First-principles data

bare α-Al2O3(0001), surface Al atom (bonded to 3 O, and to F of the adsorbate; 0.3 Å above the adsorbate-free surface's top heavy atom) beside intact adsorbed XeF2, coverage 0.73 per nm² by PBEsol ΔSCF on r2SCAN+rVV10 geometries (remark: its lab check passed, but had no case like this; at best metastable, as a reacted form is lower) -> Al 2p3/2 chemical shift referenced to the substrate's own Al 2p3/2 line -0.04 eV
bare RuAl (110) substrate, surface Al atom (bonded to 6 Ru and 4 Al, and to Br of the adsorbate; 0.1 Å below the adsorbate-free surface's top heavy atom) beside reacted HBr (split into Br (on Al and Ru) and H (on Ru)), surface coverage 1.00 nm⁻² by RPBE ΔSCF on r2SCAN+rVV10 geometries (remark: its lab check passed, but had no case like this; other products may be lower) -> Al 2p3/2 chemical shift referenced to the substrate's own Al 2p3/2 line 0.84 eV
bare AlN (10-10) substrate, surface Al atom (bonded to 3 N, and to Cl of the adsorbate; level with the adsorbate-free surface's top heavy atom) beside reacted MoO2Cl2 (split into ClMoO2 (on Al and N) and Cl (on Al)), surface coverage 1.08 nm⁻² by HSE06 ΔSCF on r2SCAN+rVV10 geometries (remark: its lab check passed, but had no case like this; other products may be lower) -> Al 2p3/2 chemical shift referenced to the substrate's own Al 2p3/2 line 0.77 eV
bare NiAl (110) substrate, surface Al atom (bonded to 6 Ni and 4 Al, and to C of the adsorbate; level with the adsorbate-free surface's top heavy atom) beside intact adsorbed CH2, surface coverage 1.08 nm⁻² by PBEsol ΔSCF on r2SCAN+rVV10 geometries (remark: its lab check passed, but had no case like this) -> Al 2p3/2 chemical shift referenced to the substrate's own Al 2p3/2 line 0.31 eV
(101)-oriented α-cristobalite SiO2 with a single-silanol surface concentration of 4.9 × 10¹⁴ cm⁻², Al atom (bonded to 3 C, and to O of the surface) of intact adsorbed AlEt3, surface coverage 0.61 nm⁻² by HSE06 ΔSCF on r2SCAN+rVV10 geometries (remark: not checked against measurements) -> Al 2p3/2 core-level shift relative to Al bonded to 3 C in gas-phase AlEt3 -1.40 eV